(11-20) trigonal MnZnOTe surface (space group P3m1, no. 156), slab thickness = 5.9 Å / LDA+U / electron affinity 4.14 eV